DFT results

Sr$_{2}$Au$_{4}$AgZn$_{3}$ (P$\bar{4}$m2)
functional: r2SCAN+SOC
density of states within about 0.4 eV of the Fermi energy: 0.362 states/eV per atom

Rh$_{6}$BSn$_{4}$ (P6$_{3}$/mmc), substitutional phosphorus on the boron site, 1 in 4
functional: DFT-r2SCAN
cell parameter a: 5.611 angstrom
c-axis length: 13.99 angstrom
⟨d⟩ from the doped site to its 6 NNs: 2.243 angstrom
volumetric strain based on volume per atom: 1.690 %

Ni$_{8}$Au$_{3}$ (C2/m)
functional: DFT-PBEsol
volume: 12.2 Å^3/atom

Zr$_{3}$Pt$_{3}$AlGa$_{2}$ (Amm2)
functional: PET-OMAD-S (machine-learned potential)
volume: 17.3 Å^3/atom

W3Mo2S7Se3 (Cm), sheet, 1 layer
functional: optB88-vdW
calculated band gap: 1.62 eV

Ta$_{6}$VFe (I4/mmm)
functional: GAM
density of states within about 0.2 eV of the Fermi energy: 1.089 states/eV per atom

Sb$_{3}$Te$_{2}$ (R$\bar{3}$m), (10$\bar{1}$1) surface plane, 10.9 Å film
functional: DFT (LDA)
workfunction: 4.96 eV

Ba$_{4}$SrGaAl$_{5}$ (P$\bar{6}$m2)
functional: WC
density of states within about 0.4 eV of the Fermi energy: 0.676 states/eV per atom

CN (Pnnm), (010) surface plane, 15.8 Å film
functional: DFT-r2SCAN
remark: doubtful
workfunction: 4.33 eV

BeCdZnTe3 (P3m1), (11-20) surface, 8.5 Å film
functional: GLLB-SC
calculated E$_{g}$ (direct): 3.039 eV

Li$_{3}$HTeO$_{4}$ (P2$_{1}$/m), neutral oxygen-site vacancy (next to 1 H), 36-atom cell
functional: r2SCAN+D3(BJ)
average outward movement of the atoms coordinating the defect site: -1.031 angstrom
max. displacement of host atoms: 1.031 angstrom

Fr$_{4}$HfTe$_{4}$ (I$\bar{4}$2m), (110) surface plane, 16.4 Å film
functional: DFT-PBEsol
ionisation energy: 4.01 eV

β-SrHN, (110) surface plane, 10.4 Å film
functional: r2SCAN+D4
E$_{vac}$ − E$_{CBM}$: 1.29 eV

Sc$_{2}$Zr$_{3}$Zn$_{2}$ (R3m)
functional: DFT (LDA)
density of states within about 0.4 eV of the Fermi energy: 0.792 states/eV per atom

Ti$_{6}$VRh$_{5}$ (C2/m)
functional: DFT-HSE06
density of states within about 0.4 eV of the Fermi energy: 0.548 states/eV per atom

NbRu2Al (Fm-3m)
functional: rev-vdW-DF2
density of states within about 0.4 eV of the Fermi energy: 0.119 states/eV per atom

In$_{3}$Al$_{2}$As$_{3}$Sb$_{2}$ (Imm2)
functional: r2SCAN+D3(BJ)-ATM
effective mass of electrons: 0.06 m_e

MgTl$_{2}$SiTe$_{4}$ (I$\bar{4}$2m)
functional: DFT-r2SCAN
volume: 32.4 Å^3/atom

Mg$_{2}$Pt$_{9}$Ag (P4/mmm), substitutional gold on the magnesium site, 1 in 8
functional: DFT-r2SCAN
density of states within about 0.4 eV of the Fermi energy: 0.743 states/eV per atom

KBaSb (P6$_{3}$/mmc)
functional: DFT-HSE06
effective mass of electrons: 0.30 m_e

B$_{6}$Sb (R$\bar{3}$m)
functional: MACE-MPA-0 (machine-learned potential)
E$_{form}$: 0.09 eV atom⁻¹

CdHg3Zn4S8 (P3m1), neutral Zn vacancy (site 4 of 4), 48-atom cell, from the pure elements
functional: DFT-r2SCAN
ΔE$_{f}$: 4.15 eV

ordered Ga$_{0.5}$Al$_{0.5}$As (Pm), neutral gallium self-interstitial, 48-atom cell, from the pure elements
functional: PET-OMAD-S+D3(BJ) (machine-learned potential)
ΔE$_{f}$: 1.86 eV

NbF$_{4}$ (I4/mmm), 2D sheet, 2 layers
functional: DFT (LDA)
workfunction: 5.41 eV